Calculations on the hydrogen-sulfur pair (H_i–S_As) in gallium monoarsenide (charge +1, spin 1/2, about C3v symmetry, nucleus: As with 4 Ga at 2.42 to 2.45 Å, 4.57 Å from the atom with the most spin, mean of 3 alike) with HSE06 hybrid DFT (remark: this charge is never the stable one; the isotropic part lacks core polarization; in a test radical the isotropic part was over 25% off the all-electron value) yield a ⁷⁵As principal hyperfine coupling constant of smallest magnitude of 7.58 MHz, a ⁷⁵As principal hyperfine coupling constant of intermediate magnitude of 10.7 MHz and an arsenic-75 hyperfine tensor eigenvalue with the largest absolute value of 51.0 MHz. Calculations on the band of the Si-O stretch of O bonded to Mg and Si (the lower in wavenumber of 2 such; one mode per cell) at the reacting site before the step Mg-O-H* + HfCl4 → Mg-O-HfCl3* + HCl (earlier: MgCp2 binds at O-H and loses Cp as CpH, then H2O replaces the grafted group's Cp with OH, releasing CpH) on hydroxylated (101) face of α-cristobalite SiO2 with 4.9 OH nm⁻² present as single silanols (1.6 nm² cell) with r2SCAN+rVV10 (remark: other bonds also changed, which the equation doesn't show) yield an average bond length for the stretching mode of 1.581 Å, a longitudinal Cartesian force constant between the bonded atoms of 34.5 eV/Å² and a relative contribution of the named vibration to the band of 79 %. With rev-vdW-DF2, we obtain for CCHCHC* → CHCHC* + C* on Pt(111) (remark: this method missed its lab check) an activation energy from the adsorbed reactant of 1.83 eV. Calculations on monoclinic (P21/c) HfO2 with S on 6.25% of the anion sites (stress-free, Hf32O60S4 cell) with r2SCAN+rVV10 (remark: not checked against measurements) yield a short lattice constant of the pseudocubic cell of 5.147 Å, an intermediate pseudo-cubic cell parameter of 5.196 Å and a longest pseudocubic lattice constant of 5.274 Å. With DFT (PBEsol), we obtain for O diffusion along the symmetric tilt grain boundary of hcp Ru with boundary plane (11-24) and tilt axis [1-100] (remark: the same calculation in r2SCAN missed its lab check) an interstitial O migration energy along [1-100] of 1.37 eV and an interstitial O migration energy along [22-4-3] of 1.37 eV. With r2SCAN with a full core hole, we obtain for an O atom (neighbours Ga at 1.84 Å (which has 4 O), Zn at 1.90 Å (4 O), Zn at 1.98 Å (4 O)) in amorphous GaZnO_x (Ga/Zn = 1/5) (defect-free, quenched sample 2, 1 eV broadening, energy scale calibrated to ZnO's measured peak) (remark: not checked against measurements; a learned potential made the glass) an O K-edge absorption cross section at the 1st of 2 peaks of 1.08 Mb and a σ_abs at O K-edge peak 2 of 2 of 0.63 Mb. Calculations on a Zn atom (bonded to 3 O and 1 H; to 3 O without the defect; 1.70 Å from the defect) at an O vacancy with one H 2.8 Å away (charge -1; as H on metal; the missing O was bonded to 2 Ga and 1 Zn; the metals nearest to the vacant site are Ga at 1.5 Å, Zn at 1.9 Å, Ga at 2.1 Å, Zn at 3.3 Å and Ga at 3.4 Å) in amorphous Ga-Zn oxide (Ga:Zn = 1:1) with r2SCAN meta-GGA (remark: not checked against measurements; a learned potential made the glass; metals trap two of the electrons; without the cell's charged background, about 0.2 eV higher per unit of positive charge; with the core hole its sign may differ) yield an initial-state Zn 1s core-level binding energy shift relative to the Zn average in the defect-free film of 0.44 eV and an initial-state Zn 1s core-level binding energy shift relative to the same atom in the defect-free structure of -0.27 eV. With r2SCAN molecular dynamics, we obtain for the recoil ejection of HfF5 from the surface of (001) face of monoclinic HfO2, reconstructed while bare and then modified by replacing O with 2 F at 8.5 per nm² (kick along the outward normal to the group HfF5 as a whole with ligands that it shared with its neighbours, which has 1 Hf-O, 1 Hf-F and 5 F-Hf bonds to the surface and whose Hf lies 1.57 Å below the highest atom, 1.06 nm² cell at 0 K, one trajectory after a recoil of 9.425 eV, the departing fragment being the kicked atoms with any ligands that hung on them, less any that have broken away) (remark: may be off, as the trajectory didn't conserve energy well) an out-of-plane kinetic energy of the departing fragment at 23.04 fs of 7.07 eV, an out-of-plane kinetic energy of the departing fragment at 47.04 fs of 4.65 eV, an out-of-plane kinetic energy of the departing fragment at 77.04 fs of 3.18 eV, an out-of-plane kinetic energy of the departing fragment at 112.64 fs of 1.70 eV, an out-of-plane kinetic energy of the departing fragment at 169.64 fs of 0.70 eV and an out-of-plane kinetic energy of the departing fragment at 253.64 fs of 0.54 eV.